Task: estimate the DFT-HSE06 result for a Mn substitutional on B (Mn$_{\mathrm{B}}$) in zinc-blende boron nitride (charge -1, spin 5/2, about Td symmetry, nucleus: B with 4 N at 1.56 to 1.57 Å, 3.61 Å from the atom with the most spin, mean of 6 alike).
Answer: quadrupole coupling eQVzz/h of ¹¹B -0.17 MHz and net spin on the atom (in its Voronoi cell) 0.001 electrons